When InAlP<sub>2</sub> (I2<sub>1</sub>2<sub>1</sub>2<sub>1</sub>) (bands: hse06, direction: fastest, kelvin: 300, field: 100, length: 50) is calculated with ensemble Monte Carlo (on r²SCAN's valleys corrected by HSE06), the electron mobility parallel to the electric field (Monte Carlo) is 530 cm²/Vs.
When a (001)-oriented surface of Pt<sub>6</sub>SbAsTe<sub>2</sub> (P2<sub>1</sub>/m) is calculated with r²SCAN+D4, the surface energy per unit area is 0.3 J m⁻².
We ran Boltzmann equation in r²SCAN on La3Ga3Cr2O12 (Ia-3d) (temperature: 300) and found that its mean relative phonon linewidth at 300 K (BTE, r2SCAN) is 1.19 %.
We ran r²SCAN+rVV10 on a (11-20)-oriented surface of NaLiSn<sub>2</sub>Br<sub>3</sub>Cl<sub>3</sub> (R3) and found that its surface energy per unit area is 0.2 J m⁻².
We ran DFT-PBEsol on PrAg2Al3 (P6/mmm) and found that its bulk modulus K is 96 GPa.
When Lu<sub>2</sub>AlO<sub>3</sub>(PO<sub>4</sub>) (Cm) is calculated with DFT-HSE06, the ΔH<sub>f</sub> is -3.2 eV atom⁻¹.
When wurtsalt ZnZrN<sub>2</sub> (temperature: 300) is calculated with DFT-r2SCAN, the c-axis lattice thermal conductivity at 300 K from the Boltzmann transport equation with r2SCAN is 7.12 W/m-K.
When TaIrBe<sub>2</sub> (F-43m) is calculated with DFT-HSE06, the ΔH<sub>f</sub> is -0.4 eV atom⁻¹.